Task: estimate the DFT-r2SCAN result for Sr<sub>Ca</sub> in fluorite CaF<sub>2</sub> (remark: this charge state isn't settled).
Answer: r<sub>min</sub>(Sr–F), charge state q = +1 2.39 Å and Sr off-site displacement, q = +1 0.06 Å